With r²SCAN, we obtain for an In atom (bonded to 5 O and 1 H; to 5 O without the defect; 2.26 Å from the defect) at an O vacancy holding two H (charge 0; as two H on metals; the missing O was bonded to 1 In, 1 Ga and 1 Zn; nearest metals Ga at 1.7 Å, Zn at 1.8 Å, In at 2.7 Å, Zn at 2.8 Å and In at 3.5 Å) in InGaZnO4 in a low-density amorphous state at 5.24 g/cm³ (remark: such values missed their lab check, which had only other elements; a learned potential made the glass) a quadrupole coupling constant C_Q of ¹¹⁵In of 221 MHz and an EFG asymmetry parameter η of 0.56.